Calculated properties

## HfSnS3 (Pnma, no. 62)
r²SCAN+rVV10 results
mass density: 5.77 g/cm3
cohesive energy per atom: 5.14 eV atom⁻¹
measured: density 5.578 g/cm³ (orthorhombic, calculated from X-ray cell)

## Zn2Sn2Sb3P (C2)
r²SCAN+rVV10 results
mass density: 5.54 g/cm3
energy relative to the most stable decomposition products: 21 meV/atom
cohesive energy per atom: 2.89 eV atom⁻¹

## Ba2H3I (P-3m1, no. 164)
r²SCAN results
mass density: 4.71 g/cm3
energy relative to the most stable decomposition products: -13 meV/atom
cohesive energy per atom: 3.11 eV atom⁻¹

## SrPrIO6 (P-31c, no. 163)
r²SCAN0 results
mass density: 5.37 g/cm3
energy relative to the most stable decomposition products: 73 meV/atom

## CaSn3Te4 (R3m)
r²SCAN+rVV10 results
mass density: 5.88 g/cm3
energy relative to the most stable decomposition products: 7 meV/atom
cohesive energy per atom: 3.52 eV atom⁻¹

## Ti3Se4 (P63/m, no. 176)
r²SCAN+D4 results
mass density: 5.09 g/cm3
energy relative to the most stable decomposition products: -19 meV/atom
DOS at the Fermi level: 0.30 per eV per atom

## LiSc5Zr3N9 (Imm2, no. 44)
r²SCAN results
mass density: 5.07 g/cm3
energy relative to the most stable decomposition products: 20 meV/atom
cohesive energy per atom: 6.55 eV atom⁻¹
DOS at the Fermi level: 0.10 per eV per atom

## ScRhSe (F-43m)
r²SCAN results
mass density: 6.81 g/cm3
energy relative to the most stable decomposition products: 213 meV/atom
cohesive energy per atom: 5.17 eV atom⁻¹
DOS at the Fermi level: 0.01 per eV per atom

## NaCa3Nb4N8 (R-3m, no. 166)
r²SCAN results
mass density: 5.43 g/cm3
energy relative to the most stable decomposition products: 10 meV/atom
cohesive energy per atom: 5.75 eV atom⁻¹
DOS at the Fermi level: 0.33 per eV per atom

## AgBS2 (I-42d, no. 122)
r²SCAN results
mass density: 4.70 g/cm3
energy relative to the most stable decomposition products: 44 meV/atom
cohesive energy per atom: 4.07 eV atom⁻¹

## Fe2W3O8 (Cc, no. 9)
r²SCAN+U results
mass density: 8.86 g/cm3
energy relative to the most stable decomposition products: 79 meV/atom

## Na5(IO3)4F·2H2O (I4, no. 79)
r²SCAN+rVV10 results
mass density: 3.33 g/cm3
energy relative to the most stable decomposition products: 75 meV/atom
cohesive energy per atom: 3.29 eV atom⁻¹